{"formula": "CdZnGe2As4", "sg": "I-4", "case": "(110) surface", "xc": "DFT (r2SCAN)", "surface energy [J/m^2]": 0.63}